Simulation summary

* Zr2Ti2C3N (R-3m), (11-20) surface, 7.9 Å film: DFT (PBEsol) work function 3.6 eV
* Ag5Cu, (010) film, about 8 Å thick ({11-20} on the underlying hexagonal axes), with Cd for the outermost Ag: DFT (r2SCAN) work function 3.9 eV
* Ti3Co (Imm2), (100) surface, 8.6 Å film: hybrid DFT (HSE06) work function 3.4 eV
* Ga$_4$AlPSb$_4$ (100) (Imm2), 6.4 Å thick layer: rev-vdW-DF2 (remark: doubtful) work function 4.7 eV